DFT results

At the HSE06+D3(BJ) level, F substituting for O in MoOCl4 (space group I4) (1 in 4) shows a total spin moment m_s of the cell of 1 μ_B and a maximum local spin moment of 0.410 μ_B. According to MVS, CaHgBr2 (space group R-3m) has an electron band mass of 0.46 m0. According to PET-OMat-S (machine-learned potential), Be2HgZnSe4 (space group Cm) has a ΔH_f of -0.5 eV atom⁻¹. At the DFT-PBEsol level, a (100) slab of AgHg2AlSe4 (space group I-42m) (9.0 Å thick film) shows an ionization energy of 5.9 eV. At the r2SCAN+D3(BJ) level, W2MoSe3STe2 (space group Cm) shows a hole effective mass (harmonic mean over directions) of 0.896 m0 and an energy of mixing ΔE_mix (reference states: W2MoS4Te2 and W2MoSe4Te2, both in space group Cm) of 0.409 meV/atom. According to DFT-HSE06, a v_Br^{×} center in Ag2HgBr2I2 (space group P2) (supercell size: 28 atoms) (remark: doubtful: the moment doesn't fit the electron count, so bands are partly filled on this k-mesh) has a calculated largest E_g near the Fermi energy of 0.767 eV, a calculated HOMO-LUMO gap of 0.000 eV, a total spin moment m_s of the cell of 0.750 μ_B and a maximum local spin moment of 0.208 μ_B. At the DFT-r2SCAN level, the (100) surface of beta-PtO2 (space group Pnnm) (11.2 Å film) shows a work function Φ of 6.9 eV. At the DFT-r2SCAN level, an In_Ga center (site 2 of 2) in β-gallium(III) selenide (1 out of 12) shows a lattice parameter a of 6.756 Å, a b lattice parameter of 11.89 Å, a unit-cell edge length c of 6.715 Å, a mean dopant-site bond length (CN = 4) of 2.598 Å and a volume change per atom of 1.685 %. According to DFT-PBEsol, Au6AgIn3 (space group P21/m) has a lowest optical-branch frequency at the BZ center (negative for an imaginary mode) of 17.17 cm⁻¹. According to MS2, an Al_Ga^{×} center (site 3 of 3) in GaAlPSb (space group P3m1) (supercell size: 48 atoms) has a calculated HOMO-LUMO gap of 0.000 eV. According to DFT-PBEsol, CaAu5Ge2 (space group Immm) has a ΔH_f of -0.3 eV atom⁻¹. At the DFT-PBEsol level, a Te_P center in W3P (space group C2) (1 out of 8) shows a substitution energy E_sub of 4.6 eV. According to PET-MAD-S 1.6 (machine-learned potential), an Ag_Y^{×} center in Ca3Y3AgS8 (space group R-3m) (pure-element reservoirs, 30-atom supercell) has an E_f of 5.9 eV. According to DFT-r2SCAN, the (001) surface of Fe3Pt4Ni2 (space group C2/m) (7.6 Å film) has a work function Φ of 4.2 eV. According to DFT-r2SCAN, In2AlAs3 (space group Imm2) has a lattice parameter a of 4.211 Å, a b lattice parameter of 12.63 Å, a unit-cell edge length c of 5.960 Å, a mass per unit volume of 5.042 g cm⁻³, an average nearest-neighbor distance ⟨d_NN⟩ of 2.518 Å and a minimum nearest-neighbour distance of 2.452 Å. According to DFT-HSE06, Y2Ga3ScN6 (space group C2) has an average bond length from Y to its 6 closest atoms of 2.342 Å and an average bond length from Ga to its 6 closest atoms of 2.214 Å. At the DFT-r2SCAN level, a (100) slab of MoCo2Pt (space group I-4m2) (3.7 Å thick film) shows a maximum local spin moment of 1.957 μ_B. According to DFT-PBEsol, BaScAuTe3 (space group Cmcm) has a calculated electronic band gap of 0.2 eV. According to HISS, a slab cut parallel to the (10-11) plane of Ta6Al7 (around 13 Å in thickness) has a calculated electronic band gap of 0.0 eV. According to DFT-HSE06, a (100) slab of MgSc2Au2 (space group P4/mbm) (11.5 Å thick film) (remark: doubtful: the cells may differ in a second way, such as a distortion that only some of them made, so their differences needn't come from the stated change) has a density of states within about 0.2 eV of the Fermi energy of 0.535 states/eV per atom. At the DFT-r2SCAN level, Mg3Hf2TiN6 (space group C2/m) shows a ΔH_f of -1.6 eV atom⁻¹. According to rev-vdW-DF2, Zr3Ir2RhGa3 (space group P-62m) has a density of states within about 0.2 eV of the Fermi energy of 0.513 states/eV per atom. According to DFT-HSE06, a N_C center (next to 1 Nb and 5 Ti) in Ti3Nb2C4 (space group C2/m) (1 out of 12) has a density of states within about 0.4 eV of the Fermi energy of 0.284 states/eV per atom. At the DFT (LDA) level, a Li_Ga center (site 2 of 3) in Ba2PtPd3Ga4 (space group C222) (1 out of 12) (remark: doubtful: it includes the strain energy of another functional's geometry) shows a substitution energy E_sub of 0.4 eV.